MgTi2B6 (P6/mmm, hexagonal); MS-B86bl; density of states within about 0.2 eV of the Fermi energy 0.198 states/eV per atom
Ta2AlC (R3m), on the lattice of Ta2InC; AM05; density of states within about 0.2 eV of the Fermi energy 0.378 states/eV per atom; mean carrier speed at the Fermi energy 5.171 10⁵ m/s
AgPdCuSn (I-4m2, tetragonal); r²SCAN; density of states within about 0.2 eV of the Fermi energy 0.342 states/eV per atom; mean carrier speed at the Fermi energy 9.624 10⁵ m/s; directionally averaged bare plasma frequency 7.356 eV; intraband plasma energy for polarisation parallel to the basal plane 7.165 eV; ω_p ∥ c 7.723 eV; mean ρ_0 × λ over crystal directions 9.123 10⁻¹⁶ Ω m²
ScTaN2 (P63/mmc, hexagonal); TM; density of states within about 0.2 eV of the Fermi energy 0.023 states/eV per atom
Cd2SnSiAs4 (I-42m, tetragonal), +3.6% axial strain in the [100] direction; r²SCAN; density of states within about 0.2 eV of the Fermi energy 0.052 states/eV per atom; E_strain 5.096 meV atom⁻¹; axial stress under uniaxial loading (tensile positive) 1.805 GPa
AgCuPS4 (I-4, tetragonal); DFT-LDA; density of states within about 0.2 eV of the Fermi energy 0.714 states/eV per atom
Hf3S2Se2Te2 (P3m1); HSE06+D3(BJ); density of states within about 0.2 eV of the Fermi energy 0.122 states/eV per atom; shear modulus (VRH average) 29.23 GPa; Young's modulus (Voigt–Reuss–Hill average) 70.43 GPa; stiffness matrix element C11 114.8 GPa; stiffness matrix element C12 19.15 GPa; stiffness matrix element C13 13.38 GPa
V6In2N (Fm-3m, cubic); r²SCAN; density of states within about 0.2 eV of the Fermi energy 0.908 states/eV per atom
YRh2Sn (I4/mmm, tetragonal); GGA-PBEsol; density of states within about 0.2 eV of the Fermi energy 0.376 states/eV per atom; mean carrier speed at the Fermi energy 5.570 10⁵ m/s; shear modulus (VRH average) 56.05 GPa; Young's modulus (Voigt–Reuss–Hill average) 150.0 GPa; stiffness matrix element C11 208.8 GPa; stiffness matrix element C12 115.7 GPa
Fe3PtPd2 (Cmmm, orthorhombic); DFT-LDA; density of states within about 0.2 eV of the Fermi energy 0.702 states/eV per atom; spin polarisation near the Fermi level -42.51 %; largest on-site spin moment 2.788 μB
AgCuC2 (C2/m, monoclinic), in the AgCuO2 lattice; AM05; density of states within about 0.2 eV of the Fermi energy 0.248 states/eV per atom; mean carrier speed at the Fermi energy 3.763 10⁵ m/s
CdGeSe2 (P4/mmm, tetragonal); SCAN+rVV10; density of states within about 0.2 eV of the Fermi energy 0.082 states/eV per atom
Zr2Se (P4/nmm, tetragonal); vdW-DF3-opt1; density of states within about 0.2 eV of the Fermi energy 0.706 states/eV per atom
Nb3Ti4Mo (P4/mmm); WC; density of states within about 0.2 eV of the Fermi energy 1.822 states/eV per atom
CaNiAsN (P4/nmm, tetragonal); DFT-LDA; density of states within about 0.2 eV of the Fermi energy 0.412 states/eV per atom
Ba3Ca (Fm-3m, cubic), in the Ba3Sr lattice; WC; density of states within about 0.2 eV of the Fermi energy 1.734 states/eV per atom
Sc3Co (P63/mmc, hexagonal); GGA-PBEsol; density of states within about 0.2 eV of the Fermi energy 1.446 states/eV per atom
Ni2As (Fm-3m, cubic); AM05; density of states within about 0.2 eV of the Fermi energy 0.866 states/eV per atom; mean carrier speed at the Fermi energy 4.348 10⁵ m/s; shear modulus (VRH average) 24.35 GPa; Young's modulus (Voigt–Reuss–Hill average) 69.77 GPa; stiffness matrix element C11 179.2 GPa; stiffness matrix element C12 169.9 GPa
Ti3Ru4Al (R-3m, rhombohedral); GGA-PBEsol; density of states within about 0.2 eV of the Fermi energy 0.532 states/eV per atom
Ga2Al2N3P (P3m1, trigonal), under 5 GPa; r2SCAN-L; density of states within about 0.2 eV of the Fermi energy 0.053 states/eV per atom
AgMg2Ga (R3m, rhombohedral); r2SCAN+SOC (remark: doubtful); density of states within about 0.2 eV of the Fermi energy 0.312 states/eV per atom
Ir2GaAl (P4/mmm, tetragonal); GGA-PBEsol; density of states within about 0.2 eV of the Fermi energy 0.415 states/eV per atom; mean carrier speed at the Fermi energy 3.260 10⁵ m/s; shear modulus (VRH average) 66.90 GPa; Young's modulus (Voigt–Reuss–Hill average) 184.2 GPa; stiffness matrix element C11 290.6 GPa; stiffness matrix element C12 231.1 GPa
tantalum ditelluride (TaTe2) (R3m, rhombohedral); r2SCAN+rVV10+SOC; density of states within about 0.2 eV of the Fermi energy 0.757 states/eV per atom
InPd2Cu (Fm-3m); WC; density of states within about 0.2 eV of the Fermi energy 0.413 states/eV per atom; mean carrier speed at the Fermi energy 7.926 10⁵ m/s
LaRu2Si2N (I4/mmm), -1.5% uniaxial strain along [110]; r2SCAN+SOC; density of states within about 0.2 eV of the Fermi energy 0.262 states/eV per atom; E_strain 2.255 meV atom⁻¹; axial stress under uniaxial loading (tensile positive) -3.045 GPa
Sn3Ge2Pb (I-4m2, tetragonal); GGA-PBEsol; density of states within about 0.2 eV of the Fermi energy 0.138 states/eV per atom; shear modulus (VRH average) 21.43 GPa; Young's modulus (Voigt–Reuss–Hill average) 55.42 GPa; stiffness matrix element C11 75.89 GPa; stiffness matrix element C12 23.92 GPa; stiffness matrix element C13 34.37 GPa
ZrV2C2 (R-3m, rhombohedral), in the TaV2C2 lattice; DFT-LDA; density of states within about 0.2 eV of the Fermi energy 0.517 states/eV per atom
Ti6PdPt (Pm-3, cubic), +2.25% (110) biaxial strain; r2SCAN+D3(BJ)-ATM; density of states within about 0.2 eV of the Fermi energy 1.202 states/eV per atom; E_strain 9.350 meV atom⁻¹; mean in-plane stress σ_∥ (positive = tensile) 4.187 GPa
In3AuP4 (I-42m, tetragonal); r2SCAN+SOC; density of states within about 0.2 eV of the Fermi energy 0.511 states/eV per atom
Pd2Ni2GeSi (P4mm); LAK; density of states within about 0.2 eV of the Fermi energy 0.161 states/eV per atom
Sr2Au3Ge (R-3m, rhombohedral), -1.5% (0001) biaxial strain; DFT-LDA; density of states within about 0.2 eV of the Fermi energy 0.431 states/eV per atom
Y3CoAl3Si2 (P-62m, hexagonal); SG4; density of states within about 0.2 eV of the Fermi energy 0.280 states/eV per atom; shear modulus (VRH average) 79.30 GPa; Young's modulus (Voigt–Reuss–Hill average) 189.3 GPa; stiffness matrix element C11 184.2 GPa; stiffness matrix element C12 48.20 GPa; stiffness matrix element C13 67.97 GPa